Calculations on HCl attack on an InCl2(H2O)-PH2 cluster representing InP with In–P bond rupture in aqueous medium (extra explicit H2O: 3, etchant: 1 mol/L, preassociated, pathway: metal binds incoming ligand first) with ωB97M-V/C-PCM//B3LYP-D4 (remark: this method missed its lab check; includes the metal's uptake of water; the metal may hold too few waters) yield a G_rel of the product complex (25 °C, reference: infinitely separated reactants) of -52.3 kJ/mol. Calculations on the band of the bend of NH bonded to two Si (the 2nd highest in wavenumber of 4 such; one mode per cell) at the reacting site after the step N-H* + Si(nPr)Cl3 → N-Si(nPr)Cl2* + HCl on β-Si3N4(0001) with NH2 and NH coverages of 6.0 and 6.0 nm⁻² (lateral cell size 1.5 nm²) with rev-vdW-DF2 (remark: not checked against measurements; the product may have lower forms) yield a surface-normal component of the infrared intensity per cell of 1.1 km/mol. Calculations on [Sn(OH)4(H2O)2](aq) + C2H2O4 ⇌ [Sn(C2O4)(OH)2(H2O)2](aq) + 2 H2O (ligand, in any protonation state: oxalate) with ωB97M-V/SMD//B3LYP-D4 with 12 explicit outer waters plus a DLPNO-CCSD(T) correction found without them (remark: not checked against measurements, and ωB97M-V/SMD's mean absolute error on binding constants is 1.8 log units) yield a log Keq at 25 °C of 8.7. Calculations on anatase-phase TiO2 in which 1 Be and 1 W replace Ti atoms in a cell of 8 formula units (most stable of the configurations tested, unstressed, P1 space group, axes in the ideal anatase setting with a ≤ b) with DFT (PBEsol) (remark: not checked against measurements; the cell is polar, so this may be a frozen ferroelectric's response; includes local shifts around the defects) yield an ionic polarisation (point-charge model, formal valences) of 12.6 μC/cm2.